Computed values

monoclinic Mn5Fe4As2Se5 (C2/m); r²SCAN (remark: the magnetic order is undecided); net magnetic moment: 0.00 μB/atom
orthorhombic Li3Be3As2P (Cmcm); r²SCAN; net magnetic moment: 0.00 μB/atom
orthorhombic BaSrPdO3 (Fddd); r2SCAN+rVV10; net magnetic moment: 0.00 μB/atom
Na3SrO (P4/nmm); r²SCAN; net magnetic moment: 0.00 μB/atom